DFT results

r²SCAN predicts that an In atom (neighbours O at 2.02, 2.07, 2.08 and 2.18 Å; nearest metal Ga at 2.98 Å; 1.85 Å from the defect) at an O vacancy holding one H (charge 0; as H on metal; the missing O was bonded to 2 In, 1 Ga and 1 Zn; nearest metals In at 1.9 Å, In at 2.1 Å, Zn at 2.2 Å, Ga at 3.3 Å and Ga at 3.4 Å) in amorphous InGaZnO4 (remark: a learned potential made the glass; it may ionize in a larger cell; this form is never the stable one in HSE06) has a net s spin on the atom (in its PAW sphere) of 0.013 electrons, a net p spin on the atom (in its PAW sphere) of 0.016 electrons and a net d spin on the atom (in its PAW sphere) of 0.012 electrons.